tetragonal ordered AlAs₀.₇₅Sb₀.₂₅ [P4̄m2] / DFT-PBEsol / median of the energy distribution of optical transitions 3.972 eV
tetragonal CsAgCdSe₂ [I4̄m2], keeping the CsAgCdTe₂ lattice / DFT-PBEsol / median of the energy distribution of optical transitions 4.190 eV
orthorhombic ordered Cd₀.₅Mg₀.₅Se [Pmmn], keeping the PbMgSe₂ lattice / rev-vdW-DF2 / median of the energy distribution of optical transitions 2.837 eV
tetragonal ordered MgSn₀.₅Si₀.₅N₂ [I4̄2m], uniaxial strain ε = +0.5% along [001] / vdW-DF2 / median of the energy distribution of optical transitions 7.173 eV
rhombohedral KLa₂NbO₆ [R3] / DFT-PBEsol / median of the energy distribution of optical transitions 7.702 eV
tetragonal ordered Mg₀.₅Zn₁.₅SnO₃ [P4mm] / SG4 / median of the energy distribution of optical transitions 4.915 eV
Fr2NiH4 [I4/mmm] / DFT-r2SCAN / median of the energy distribution of optical transitions 7.054 eV
cubic ZnSe [I4̄3m] / DFT-r2SCAN / median of the energy distribution of optical transitions 5.812 eV
trigonal LiAlW₂O₈ [P3̄m1] / DFT-PBEsol / median of the energy distribution of optical transitions 7.939 eV
alpha-SeO₂ / Hartree-Fock / median of the energy distribution of optical transitions 17.75 eV
tetragonal Ba₂Pb₄TiO₈ [I4/mmm] / HSE06+BSE / median of the energy distribution of optical transitions 4.071 eV
2H-WSe₂, shear strain of +1.12% between the [11̄00] and [112̄0] directions / DFT-HSE06 / median of the energy distribution of optical transitions 4.926 eV
tetragonal Mg₂Ge₅ZnO₈ [P4mm], at 2 GPa / r2SCAN+rVV10 / median of the energy distribution of optical transitions 5.592 eV
monoclinic Na₂Se₅ [C2/m] / DFT-r2SCAN / median of the energy distribution of optical transitions 2.717 eV
CaSn2S3 [P-3m1] / DFT (LDA) / median of the energy distribution of optical transitions 3.232 eV
hexagonal ordered Mg₀.₅Zn₀.₅S₀.₅Se₀.₅ [P6₃mc] / DFT-PBEsol / median of the energy distribution of optical transitions 5.939 eV